First-principles data

## TaCoP (Pnma), transition: Curie
r2SCAN linear response, mean field results
mean-field Curie temperature from linear-response theory: 414 K